{"formula": "amorphous In-Ga-Zn oxide (In:Ga:Zn = 1:4:1)", "case": "Ga atom (bonded to 5 O; 3.67 Å from the defect) at interstitial H (charge -1; as a hydroxyl; nearest metals Ga at 2.4 Å, Ga at 2.5 Å, Ga at 2.9 Å, In at 3.1 Å and Ga at 3.3 Å)", "xc": "HSE06 on r²SCAN geometries", "remark": "such values missed their lab check; a learned potential made the glass; metals trap two of the electrons, and in HSE06 such forms are almost never as stable as charge +1", "C_Q (e²qQ/h) of ⁷¹Ga [MHz]": 15.1}
{"formula": "blue gold (AuIn2)", "xc": "TASK", "remark": "not checked against measurements", "S_F, summed over both spins [Å⁻²]": 27.5, "average carrier speed at the Fermi level [×10⁵ m/s]": 13.8, "N(E_F) [states/(eV atom)]": 0.309}
{"formula": "gaseous RuEt", "case": "name: ethylruthenium", "xc": "r²SCAN-D4//ωB97X-D3(BJ)", "remark": "not checked against measurements; a species has a lower, rearranged form", "vertical IE [eV]": 7.26, "adiabatic ionization energy (AIE) including structural rearrangement of the cation [eV]": 6.75, "VEA [eV]": 0.71, "electron affinity (adiabatic) [eV]": 0.73}
{"formula": "SiMe2Cl2 adsorbed on bare Cu(111)", "case": "coverage 1.14 per nm², reacted: split into SiC2H6Cl (on Cu) and Cl (on Cu), 1 Si-Cl bond opened", "xc": "vdW-DF2", "remark": "the same calculation in r2SCAN+rVV10 missed its lab check; other products may be lower", "ΔE_ads, reactive, from the gas phase (exothermic < 0) [eV]": -0.22}
{"formula": "lanthanum nickel borocarbide", "sg": "I4/mmm, #139", "case": "r2SCAN structure", "xc": "r²SCAN + Boltzmann transport with a constant mean free path", "remark": "not checked against measurements", "orbital magnetoresistance with the field perpendicular to the current (three-axis average, field × mean free path = 100 T nm) [%]": 0.64, "orbital magnetoresistance with the field perpendicular to the current (three-axis average, field × mean free path = 1000 T nm) [%]": 21, "three-axis-averaged longitudinal orbital magnetoresistance at Bλ = 100 T·nm [%]": 0.38, "three-axis-averaged longitudinal orbital magnetoresistance at Bλ = 1000 T·nm [%]": 13}
{"formula": "a free-standing (110) film of 5 cation layers cut from rock salt (Fm-3m) MgO", "case": "bare", "xc": "r²SCAN on r²SCAN+rVV10 geometries", "remark": "not checked against measurements", "γ_surf (mean of both faces) [J/m²]": 2.54, "energy relative to the bulk rock salt (Fm-3m) phase [meV per cation]": 785.6, "absolute electrostatic potential energy difference between the vacuum regions on either side of the slab [eV]": 0.00}
{"formula": "O vacancy with added N near the interface of SiO2 on Si3N4", "case": "0.2 Å into the amorphous Si3N4 from interface 1", "xc": "HISS", "remark": "one site in one model; the same calculation in HSE06 missed its lab check", "Fermi level above the amorphous Si3N4 VBM at which charge states 0 and -1 have equal formation energy [eV]": 1.86}
{"formula": "interstitial hydrogen in amorphous indium gallium zinc oxide (In:Ga:Zn = 1:1:4)", "case": "156-atom sample no. 4, Fermi level at the conduction band minimum, against ½H2", "xc": "HSE06 (relaxed in HSE06)", "remark": "a learned potential made the glass; not checked against measurements; includes a lasting rearrangement of the glass", "energy of formation at the most favourable site as a hydroxyl group with two neighbouring trapped electrons (charge -1) [eV]": -0.86}
{"formula": "an isolated pair of neutral He and Li atoms", "case": "lowest electronic state found, relative to the separate atoms", "xc": "scalar-relativistic Hartree-Fock", "remark": "not checked against measurements", "interaction energy at a separation of 0.25 Å [eV]": 138.7, "interaction energy at a separation of 0.3 Å [eV]": 103.0, "interaction energy at a separation of 0.35 Å [eV]": 78.76, "interaction energy at a separation of 0.4 Å [eV]": 61.11, "interaction energy at a separation of 0.45 Å [eV]": 47.75, "interaction energy at a separation of 0.5 Å [eV]": 37.43}
{"formula": "MeOH adsorbed on bare wurtzite ZnO(10-10)", "case": "coverage 0.75 per nm², intact", "xc": "r²SCAN+rVV10", "deformation energy of the surface [eV]": 0.25, "ΔE_def of the adsorbate [eV]": 0.10, "interaction energy of the deformed adsorbate and surface [eV]": -1.79, "non-local dispersion part of the adsorption energy [eV]": -0.19, "ΔZPE of adsorption [eV]": 0.06, "largest harmonic wavenumber of the adsorbed species [cm-1]": 3107}
{"formula": "bare (001) surface of C54-TiSi2", "case": "S atom (in F3S; bonded to 3 F, and to Si of the surface) of reacted SF6 (split into F3S (on Si) and 3 × F (on Ti)), coverage 0.64 per nm²", "xc": "RPBE ΔSCF on r²SCAN+rVV10 geometries", "remark": "its lab check passed, but had no case like this; the thin slab distorts; the surface is metastable, as it has a lower form; other products may be lower", "BE(S 2p3/2) relative to the Fermi edge with single-line experimental calibration [eV]": 166.37}
{"formula": "(10-10) surface of AlN with one NH2 group bonded to each outermost aluminum and one hydrogen atom to each outermost nitrogen", "case": "band of the wag of NH2 bonded to Al (3 modes per cell) at the reacting site after the step N-H* + MoO2Cl2 → N-MoO2Cl* + HCl, 0.9 nm² cell", "xc": "PBEsol", "remark": "the product may have lower forms; less sure, as it couples to atoms that were held", "intensity-weighted ⟨ν̃_harm⟩ [cm-1]": 653}